Na₂LiScBr₆ (R3) / r2SCAN+rVV10 / hole effective mass in the ab plane 3.6 m0 / hole effective mass along the c axis 1.0 m0
CsAgGa₂Br₈ (P-3) / r2SCAN+rVV10 / CBM effective mass 0.38 m0
AgSnSeF (P4/nmm) / DFT-r2SCAN / volumetric mass density 6.90 g/cc
ZnIn₂Te₃Se (P1) / r2SCAN+rVV10 / bandgap pressure coefficient αP 43.4 meV/GPa / calculated band gap volume deformation potential -1.41 eV / calculated direct-gap volume deformation potential aV -1.41 eV / bulk modulus (K) 32.5 GPa
NbPd6Bi (P4/mmm) / DFT-r2SCAN / average Bader charge of Nb 1.53 e / average Bader charge of Pd -0.34 e / average Bader charge of Bi 0.48 e
MgGaAlGe (R3m) / DFT-r2SCAN / unscreened free-carrier plasma energy ħω_p 5.25 eV / smallest eigenvalue of the unscreened plasma frequency tensor 2.83 eV / lowest bulk plasmon energy 14.23 eV / total solar absorptance of an opaque surface 45 % / light transmittance τv of a 10 nm layer 22 % / spectral width of the hyperbolic regime 0.54 eV
Y₃Ni₃Cu (Cmcm) / DFT-r2SCAN / Vzz(Cu) 6.19 ×10²¹ V/m² / copper electric field gradient (EFG) asymmetry parameter 0.30 / magnitude of e²qQ/h at the Cu site 32.9 MHz / maximum copper nuclear quadrupole resonance (NQR) frequency 16.7 MHz
Ti₄Sn₂C (I4/mmm) / DFT-r2SCAN / unscreened free-carrier plasma energy ħω_p 1.96 eV / smallest eigenvalue of the unscreened plasma frequency tensor 1.42 eV / lowest bulk plasmon energy 16.62 eV / total solar absorptance of an opaque surface 50 % / light transmittance τv of a 10 nm layer 27 % / spectral width of the hyperbolic regime 0.00 eV